Crystal & Space group & Case & Functional & Minimum Zn–As interatomic distance in charge state -1 [Å] & Displacement of Zn from the lattice site in charge state -1 [Å] \\
\hline
Ga7AlAs8 & F-43m & Zn on Ga's site, an ordered alloy, on the 24g site with 4 As neighbours at a mean 2.46 Å & HSE06 & 2.44 & 0.01 \\